Computed values

[r²SCAN] lanthanum beryllium chromium sulfide La3BeCrS7 (space group P63): specific heat at constant volume at 298 K = 0.382 J/(g K)
[r²SCAN] Zr3Ni4Bi2Sb2 (space group I-42m): specific heat at constant volume at 298 K = 0.221 J/(g K)
[r²SCAN] barium magnesium gallium nitride BaMg2Ga2N4 (space group Cm): specific heat at constant volume at 298 K = 0.454 J/(g K)
[r2SCAN+U] gallium aluminum vanadium oxide Ga2AlVO6 (space group C2/c): specific heat at constant volume at 298 K = 0.558 J/(g K)
[r²SCAN] Cu2SrGeS4 (space group P3221): specific heat at constant volume at 298 K = 0.439 J/(g K)
[r²SCAN] strontium silver titanium fluoride SrAg2TiF8 (space group P2/m): specific heat at constant volume at 298 K = 0.521 J/(g K)
[r²SCAN] tetragonal spinel lithium zinc niobate (space group P4322): specific heat at constant volume at 298 K = 0.580 J/(g K)
[r²SCAN] RbCO2N5 (space group Cc): specific heat at constant volume at 298 K = 0.631 J/(g K)